First-principles data

When an O atom (bonded to 4 Zn; 3.39 Å from the defect) at an O vacancy (charge 0; the missing O was bonded to 1 In and 3 Zn; nearest metals Zn at 1.6 Å, In at 1.6 Å, Zn at 2.3 Å, Zn at 3.0 Å and Zn at 3.1 Å) in amorphous InGaZnO4 of low density (4.75 g/cm³) is calculated with LAK on r2SCAN geometries (remark: such values missed their lab check; a learned potential made the glass; includes a lasting rearrangement of the glass), the ¹⁷O quadrupole coupling C_Q (eQV_zz/h) is -2.17 MHz.